Within LAK on r2SCAN geometries, a Ga atom (bonded to 5 O; 3.50 Å from the defect) at interstitial H (charge -1; as H on metal; nearest metals Ga at 1.8 Å, In at 2.1 Å, In at 2.4 Å, In at 3.3 Å and Ga at 3.5 Å) in amorphous In-Ga-O with In:Ga = 1:2 (remark: such values missed their lab check; a learned potential made the glass; usually not the lowest form at this charge; includes a lasting rearrangement of the glass) is found to have a ⁷¹Ga quadrupole coupling constant (C_Q) of 14.8 MHz.
CH3C(CH2)NCCHN adsorbed on Co/Si-terminated CoSi2(110) was studied in RPBE//rev-vdW-DF2 (remark: the same calculation in rev-vdW-DF2 missed its lab check), where its ΔE_form with CH4, NH3 and H2 gases as the energy reference equals 7.70 eV.
Within B3LYP-D4/C-PCM, the first intermediate in the aqueous oxidation of the Si-Ge bond of SiH(OH)2-GeH3 (a cluster model of SiGe) by H2O2 with HF (3 further explicit waters, etchant at 1 mol/L, its parts already together, multistep oxidation; at this point: adduct) is found to have a Si-Ge bond distance (bond to the leaving group) of 2.406 Å.
An N atom (bonded to 2 H and C, and to Ti of the surface) of intact adsorbed aniline on clean anatase TiO2(101) surface (at a coverage of 0.86/nm²) was studied in PBEsol ΔSCF on r2SCAN+rVV10 geometries (remark: not checked against measurements), where its N 1s CLS vs. N bonded to 2 H and C in gaseous benzenamine equals 0.31 eV.